First-principles data

We ran ωB97M-V//r2SCAN+rVV10 on the reaction GeH4 → GeH3* + H* (with the H going to the surface's O, opening one of the surface's Si-O bonds) on a-SiO₂ with a surface OH coverage of 4.1 per nm² (1.45 nm² cell) (remark: r2SCAN+rVV10 missed its lab check on barriers; one patch of a glass that a learned potential made; the reference surface relaxed to a lower form; the slab has a lower form) and found that its barrier height measured from the adsorbed state is 2.66 eV and its ETS relative to the separated reactants is 2.30 eV.
We ran HSE06-D3(BJ)//r2SCAN+rVV10 on the reaction Cl* + aniline → NHPh* + HCl on Si(100)-(2×1), with one Cl on each dimer atom (1.18 nm² cell) (remark: r2SCAN+rVV10 missed its lab check on barriers; the saddle may be that of another motion) and found that its barrier height measured from the adsorbed state is 0.85 eV and its ETS relative to the separated reactants is 0.43 eV.